Relaxed structures from a DFT study of the reaction Sc(MeCp)3* → Sc(MeCp)2* + (MeCp)* on Al/Sc-terminated Al3Sc(111) precovered with 6.9 H per nm²

They can include metastable forms and reference structures, such as a clean host or a free molecule. Learned potentials proposed many of the starting structures, and made any amorphous part.

A slab (Al84H14Sc28), relaxed in rev-vdW-DF2 with the first 56 atoms held:
126
Lattice="15.3199 0 0 -7.66 13.2674 0 0 0 27.5" pbc="T T F"
Sc 0 0 6
Al 7.66 0 6
Al 2.736 0.948 6
Al 10.396 0.948 6
Sc 5.471 1.895 6
Al 13.131 1.895 6
Al 0.547 2.843 6
Al 8.207 2.843 6
Al 3.283 3.791 6
Sc 10.943 3.791 6
Al -1.641 4.738 6
Al 6.019 4.738 6
Sc 1.094 5.686 6
Al 8.754 5.686 6
Al -3.83 6.634 6
Al 3.83 6.634 6
Al -1.094 7.581 6
Sc 6.566 7.581 6
Al 1.641 8.529 6
Al 9.301 8.529 6
Sc -3.283 9.477 6
Al 4.377 9.477 6
Al -0.547 10.424 6
Al 7.113 10.424 6
Al -5.471 11.372 6
Sc 2.189 11.372 6
Al -2.736 12.32 6
Al 4.924 12.32 6
Al 6.019 0.316 8.364
Al 13.678 0.316 8.364
Al 1.094 1.264 8.364
Sc 8.754 1.264 8.364
Al 3.83 2.211 8.364
Al 11.49 2.211 8.364
Sc -1.094 3.159 8.364
Al 6.566 3.159 8.364
Al 1.641 4.107 8.364
Al 9.301 4.107 8.364
Sc 4.377 5.054 8.364
Al 12.037 5.054 8.364
Al -0.547 6.002 8.364
Al 7.113 6.002 8.364
Al 2.189 6.95 8.364
Sc 9.848 6.95 8.364
Al -2.736 7.897 8.364
Al 4.924 7.897 8.364
Sc 0 8.845 8.364
Al 7.66 8.845 8.364
Al -4.924 9.793 8.364
Al 2.736 9.793 8.364
Al -2.189 10.74 8.364
Sc 5.471 10.74 8.364
Al 0.547 11.688 8.364
Al 8.207 11.688 8.364
Sc -4.377 12.636 8.364
Al 3.283 12.636 8.364
Al 4.388 0.636 10.734
Sc 12.043 0.621 10.721
Al 7.121 1.572 10.729
Sc 2.186 2.52 10.724
Al 9.868 2.539 10.73
Al 0.01 4.435 10.735
Sc 7.661 4.409 10.724
Sc -2.2 6.314 10.719
Al 5.487 6.328 10.729
Al 8.18 7.267 10.733
Al -4.369 8.231 10.74
Sc 3.284 8.199 10.721
Al 1.107 10.111 10.739
Sc 8.756 10.11 10.719
Al 3.808 11.056 10.732
Sc -1.088 11.992 10.717
Al 6.583 12.02 10.739
Al -0.567 1.599 10.773
Al 4.936 3.494 10.764
Al 12.583 3.487 10.77
Al 2.755 5.345 10.763
Al 10.367 5.384 10.767
Al 0.559 7.265 10.775
Al -1.643 9.142 10.774
Al 6.003 9.201 10.809
Al -3.835 11.079 10.819
Al -6.011 12.966 10.777
Al 1.636 12.982 10.807
Sc -0.022 0.045 13.135
Sc 5.517 1.901 13.092
Al 0.455 2.875 13.146
Sc 10.906 3.825 13.124
Sc 1.14 5.654 13.124
Al 3.88 6.537 13.13
Al 11.414 6.64 13.123
Sc 6.55 7.594 13.121
Al 9.296 8.464 13.137
Sc -3.288 9.454 13.149
Al -0.508 10.326 13.136
Sc 2.189 11.376 13.128
Al 2.791 0.923 13.218
Al 10.415 0.974 13.171
Al 13.072 1.941 13.178
Al 8.257 2.717 13.163
Al 3.337 3.729 13.177
Al -1.626 4.734 13.196
Al 6.009 4.758 13.203
Al 8.695 5.707 13.181
Al -1.052 7.526 13.182
Al 1.642 8.533 13.2
Al 4.34 9.481 13.174
Al 7.135 10.465 13.169
Al -5.497 11.414 13.192
Al 4.963 12.217 13.172
Al -2.733 12.354 13.192
Al -0.027 13.257 13.173
H 13.518 0.32 14.139
H 1.103 1.448 14.134
H 6.728 3.207 14.117
H 1.681 3.952 14.13
H 9.138 4.096 14.134
H 12.036 5.215 14.14
H 2.381 6.946 14.141
H -2.753 7.736 14.146
H 4.791 7.915 14.132
H 7.729 8.948 14.14
H -5.075 9.746 14.149
H -2.046 10.783 14.134
H 0.419 11.68 14.131
H 3.384 12.724 14.137
